Q: What does r2SCAN give for the (111) surface of Zn16Be16Te31Se in Imm2?
A: The E_surf is 0.35 J/m².

Task: estimate the r2SCAN result for the (10-2) surface of Bi3CoNb12O36 in P1 (remark: perhaps lowered by a distortion).
Answer: E_surf 0.77 J/m²

Task: estimate the r2SCAN result for the (1 0 1) facet of Mg₈Pd₄₀BiSb₇ in I4/mmm.
Answer: E_surf 1.23 J/m²

Q: What does r2SCAN give for the (1 1 -1) facet of barium tellurate (BaTeO₄) in P2₁/c?
A: The E_surf is 0.58 J/m².

Task: estimate the r2SCAN+rVV10 result for the (131) surface of ThWB4 in Cmmm.
Answer: E_surf 2.57 J/m²

Task: estimate the r2SCAN+rVV10 result for the (210) surface of GaAlP2 in P-4m2.
Answer: E_surf 1.37 J/m²

Q: What does r2SCAN+U give for the (1 1 3) facet of low-temperature tetragonal La₂NiO₄?
A: The E_surf is 1.19 J/m².

Q: What does r2SCAN give for the (1 1 1) facet of Ba₅Al₆O₁₄ in Cmc2₁?
A: The E_surf is 0.84 J/m².

Task: estimate the r2SCAN+rVV10 result for the (11-20) facet of In₃PS₃ in P3m1.
Answer: E_surf 0.64 J/m²

Q: What does r2SCAN give for the (103) surface of Ca4Ga2N in I41/amd (remark: perhaps lowered by a distortion)?
A: The E_surf is 0.75 J/m².

Q: What does r2SCAN+rVV10 give for the (230) surface of Zn2SnSiN4 in Pc (remark: may be polar)?
A: The E_surf is 2.12 J/m².

Q: What does r2SCAN give for the (1 2 0) facet of MgIr₄B₄ in P4₂/n?
A: The E_surf is 1.70 J/m².